Computed values

According to DFT-PBE, a neutral O vacancy (next to 1 W) in MoWO6 [P4mm] (32-atom cell) has a cell spin magnetic moment of 0.001 Bohr magnetons and a maximum local spin moment of 0.000 Bohr magnetons.

At the DFT (LDA) level, the neutral V_Si defect in rutile-type SiO₂ (24-atom cell) (remark: doubtful: the moment doesn't fit the electron count, so bands are partly filled on this k-mesh) shows a cell spin magnetic moment of 2.971 Bohr magnetons and a maximum local spin moment of 0.475 Bohr magnetons.

According to r²SCAN+D3(BJ), the neutral V_Si defect in Ge2 N4 Si1 [Cc] (28-atom cell) has a cell spin magnetic moment of 4 Bohr magnetons and a maximum local spin moment of 0.566 Bohr magnetons.

At the PBE+D3(BJ) level, the As_Se defect (site 5 of 6) in ordered W₀.₇₅Mo₀.₂₅S₀.₅Se₁.₅ [Pm] (1 in 12) (remark: doubtful: the moment doesn't fit the electron count, so bands are partly filled on this k-mesh) shows a cell spin magnetic moment of 0.645 Bohr magnetons and a maximum local spin moment of 0.076 Bohr magnetons.

According to DFT-PBE, the Ti_Fe defect (site 2 of 2) in Fe2 O14 P4 Sr1 [P1̄] (1 in 4) (remark: not the ground state) has a cell spin magnetic moment of 14 Bohr magnetons and a maximum local spin moment of 3.779 Bohr magnetons.

At the DFT-PBE level, the Al_Si defect in ordered Ge₁.₅Si₁.₅N₄ [R3] (1 in 6) shows a cell spin magnetic moment of 0.999 Bohr magnetons and a maximum local spin moment of 0.084 Bohr magnetons.

At the DFT-r2SCAN level, the neutral V_Sn defect in chalcopyrite MgSnP₂ (32-atom cell) shows a cell spin magnetic moment of 2.005 Bohr magnetons and a maximum local spin moment of 0.216 Bohr magnetons.

According to r²SCAN+D3(BJ), the Si_P defect (next to 3 Al and 1 Ga) in ordered Ga₀.₅Al₀.₅P [P3m1] (1 in 18) (remark: doubtful) has a cell spin magnetic moment of 0.500 Bohr magnetons and a maximum local spin moment of 0.074 Bohr magnetons.

According to rev-vdW-DF2, Fe substituting for W in 2H-WSe2 [P63/mmc] (under +4.5% of biaxial strain in the (0001) plane, 12.5% Fe) has a cell spin magnetic moment of 2.003 Bohr magnetons and a maximum local spin moment of 1.714 Bohr magnetons.

According to PBE+D3(BJ), the neutral V_Ga defect (site 4 of 7) in ordered In₀.₁₂₅Ga₀.₈₇₅Se [P1] (32-atom cell) (remark: doubtful) has a cell spin magnetic moment of 0.333 Bohr magnetons and a maximum local spin moment of 0.066 Bohr magnetons.

At the DFT-PBEsol level, the neutral Fᵢ defect in Bi2 Ge1 O5 [Cmc2₁] (32-atom cell) shows a cell spin magnetic moment of 1 Bohr magnetons and a maximum local spin moment of 0.136 Bohr magnetons.

According to DFT-r2SCAN, C substituting for N (4-fold site) in Zr3N2O3 [Cmc21] (25% C) has a cell spin magnetic moment of 1 Bohr magnetons and a maximum local spin moment of 0.375 Bohr magnetons.

According to DFT-PBE, the neutral V_Ge defect in argutite (GeO₂) (24-atom cell) (remark: doubtful: the moment doesn't fit the electron count, so bands are partly filled on this k-mesh) has a cell spin magnetic moment of 3.723 Bohr magnetons and a maximum local spin moment of 0.361 Bohr magnetons.

At the DFT-PBE level, the neutral V_Zn defect (site 1 of 3) in ordered Mg₀.₂Hg₀.₂Zn₀.₆S [Cm] (30-atom cell) (remark: doubtful: the moment doesn't fit the electron count, so bands are partly filled on this k-mesh) shows a cell spin magnetic moment of 0.997 Bohr magnetons and a maximum local spin moment of 0.131 Bohr magnetons.

At the r²SCAN+rVV10 level, the Ga_Pb defect in rock-salt PbSe (1 in 16) (remark: doubtful) shows a cell spin magnetic moment of 0.407 Bohr magnetons and a maximum local spin moment of 0.099 Bohr magnetons.

According to DFT-PBEsol, the Sr_K defect (site 3 of 3) in ordered KCl₀.₆Br₀.₄ [R3̄m] (20% Sr) (remark: doubtful: the moment doesn't fit the electron count, so bands are partly filled on this k-mesh) has a cell spin magnetic moment of 0.611 Bohr magnetons and a maximum local spin moment of 0.131 Bohr magnetons.

According to DFT-PBE, the Pb_Ga defect (site 1 of 3) in ordered Ga₀.₆Al₀.₄As₀.₈Sb₀.₂ [Cm] (1 in 9) (remark: doubtful) has a cell spin magnetic moment of 0.104 Bohr magnetons and a maximum local spin moment of 0.011 Bohr magnetons.

According to PBE+D3, the Ge_Ga defect in ordered Ga₀.₅Al₁.₅O₃ [R3̄] (1 in 4) has a cell spin magnetic moment of 0.929 Bohr magnetons and a maximum local spin moment of 0.289 Bohr magnetons.

According to DFT (LDA), Ag substituting for Zn in ZnSnN2 [R3m] (1 in 7) (remark: doubtful: the moment doesn't fit the electron count, so bands are partly filled on this k-mesh) has a cell spin magnetic moment of 0.632 Bohr magnetons and a maximum local spin moment of 0.127 Bohr magnetons.

According to revPBE, the Mn_Zn defect in ordered ZnS₀.₅Se₀.₅ [P4̄m2] (25% Mn) has a cell spin magnetic moment of 5 Bohr magnetons and a maximum local spin moment of 4.074 Bohr magnetons.

According to WC, the Hg_Al defect (site 3 of 3) in Al3 Ga1 In2 N6 [Cm] (11.1% Hg) (remark: doubtful: the moment doesn't fit the electron count, so bands are partly filled on this k-mesh) has a cell spin magnetic moment of 0.790 Bohr magnetons and a maximum local spin moment of 0.171 Bohr magnetons.

At the DFT-r2SCAN level, the Al_Si defect (site 9 of 9) in ordered Ge₀.₁Si₀.₉ [R3m] (1 in 36) (remark: doubtful) shows a cell spin magnetic moment of 0.467 Bohr magnetons and a maximum local spin moment of 0.028 Bohr magnetons.

According to mBJ, a neutral Hf vacancy in HfTiO4 [P21212] (24-atom cell) has a cell spin magnetic moment of 4 Bohr magnetons and a maximum local spin moment of 0.768 Bohr magnetons.

At the DFT-PBE level, the Cd_Al defect (site 2 of 3) in ordered Ga₀.₅Al₀.₅N [Cm] (1 in 9) shows a cell spin magnetic moment of 0.929 Bohr magnetons and a maximum local spin moment of 0.131 Bohr magnetons.